formula  system  functional  remark  change in the average O 1s − Ga 2p binding energy difference relative to crystalline β-Ga2O3 [eV]  change in the mean O 1s − Zn 2p binding energy difference relative to crystalline ZnO [eV]
amorphous Ga-Zn oxide (Ga:Zn = 1:1)  defect-free, quenched sample 6  LAK ΔSCF on r2SCAN geometries  such values missed their lab check; a learned potential made the glass  -0.02  -0.12